crystal; symmetry; method; result
LuSb2O4Cl; P4/mmm, No. 123; DFT-PBEsol; average electron effective mass 0.25 mₑ
ScCr5; C2/m, No. 12; DFT-HSE06; calculated energy band gap 0.0 eV